DFT results

Q: What does N12-SX give for a (10-10) slab of Pb2CdTe3 (lead cadmium telluride) (P-3m1) (film 11.6 angstroms in thickness)?
A: The calculated band gap is 1.03 eV.

Task: estimate the HSEsol result for a (0 1 0) slab of Ir6Zn5Ge (iridium zinc germanide) (Cmmm) (film 19.1 angstroms in thickness).
Answer: calculated band gap 0.00 eV

Task: estimate the HSE06 result for a (10-10) slab of YTaN2 (yttrium tantalum nitride) (R-3m) (film 4.6 angstroms in thickness).
Answer: calculated band gap 0.00 eV

Q: What does HSE06 give for a (100)-cut slab of Zr-Mo compound ZrMo4 (~7 Å thick ({210} of the parent cubic lattice), outermost Mo replaced by W)?
A: The calculated band gap is 0.00 eV.

Q: What does r2SCAN give for ordered Hf0.5Zr2.5C2 (C2/m)?
A: The calculated band gap is 0.00 eV.

Task: estimate the PBEsol result for ordered HfSn0.5Ge0.5O4 (I-4m2).
Answer: calculated band gap 3.20 eV

Q: What does HSE06 give for a (0 0 1) slab of Ba-Sr-Ca compound Ba2Sr6Ca (C2/m) (film 11.9 angstroms in thickness)?
A: The calculated band gap is 0.00 eV.

Task: estimate the SG4 result for the (010) surface of Sc6SeS5 (C2/m) (16.5 Å film).
Answer: calculated band gap 0.00 eV